First-principles data

## MgNiSn (space group F4̄3m)
r2SCAN meta-GGA results
density of states at the Fermi level with spin-orbit coupling: 0.50 per eV per atom